Computed values

Within TPSSh, Ba5 Bi2 O2 in #123 is found to have a volume of 34.3 Å3/atom.
Ce1 Fe1 Ge2 in #63 (on the lattice of CeFeSi2) was studied in DFT-r2SCAN, where its density of states within about 0.2 eV of the Fermi energy equals 1.050 states/eV per atom.
Within PET-MAD-S 1.6 (machine-learned potential), Pb1 Se5 Sn4 in #87 (+2.4% uniaxial strain along [100]) is found to have a volume of 28.2 Å3/atom.
Within DFT-HSE06, Bi1 Cr2 Ir1 O8 in #65 (remark: doubtful) is found to have a maximum spin magnetic moment on a single atom of 2.797 μB.
Within SevenNet-0 (machine-learned potential), B3 BeS (+1.5% biaxial strain in the (111) plane, other dimensions held) is found to have an elastic strain energy of 4.752 meV atom⁻¹ and a mean in-plane stress σ$_{∥}$ (positive = tensile) of 3.379 GPa.
As measured, unstrained Fe0.6Ni0.4 (alloy, Fm-3m) has an ordered moment of 2.44 μB (polycrystal, for Fe, 298 K, disordered, neutron scattering). Within DFT-HSE06, Fe3 Ni2 in #123 (-0.8% uniaxial strain along [100]) is found to have a density of states within about 0.2 eV of the Fermi energy of 0.444 states/eV per atom, a spin polarization around the Fermi energy of -57.58 % and a maximum spin magnetic moment on a single atom of 3.205 μB.
ordered Hf$_{0.5}$Ti$_{0.5}$Ag$_{5}$ in #139 (-1% uniaxial strain along [001]) was studied in DFT-r2SCAN, where its volume equals 17.5 Å3/atom.
Within DFT-r2SCAN, Ca3 Mg1 in #63 (+1.5% uniaxial strain along [001]) is found to have an a-axis length of 4.023 Å, a b of 14.14 Å, a c-axis length of 10.78 Å, a crystal density of 1.565 g/cm3, an average nearest-neighbour interatomic distance of 3.439 Å and a distance from calcium to the closest atom in its first coordination shell of 3.433 Å.